Formula; Symmetry; Functional; Result
Ba3V2Se3S4; P63; r2SCAN+rVV10; electron effective mass m* 4.60 m_e
SrCu6Si2; P4/mmm; r2SCAN; "Cu–Si nearest-neighbor distance 2.39 Å; closest Cu–Cu contact distance 2.49 Å; Sr–Si nearest-neighbor distance 3.20 Å"
Y4Sc; I4/mmm; r2SCAN; "modulus of rigidity (G) 27.0 GPa; Young's modulus (Y) 66.5 GPa; Poisson ratio 0.23; mass per unit volume 4.20 g cm⁻³; bulk modulus B 41.4 GPa; elastic anisotropy index Aᵁ 1.3"
Pd4Pt3In; C2/m; r2SCAN; "unscreened free-electron (Drude) plasma energy 4.00 eV; unscreened plasma energy (minimum over polarisation directions) 3.73 eV; lowest plasmon excitation energy 22.87 eV; Q_LSP (−ε′/ε″) at 633 nm 0.64; solar absorptivity of the opaque material 29 %; fraction of daylight transmitted by a 10-nm-thick film 22 %"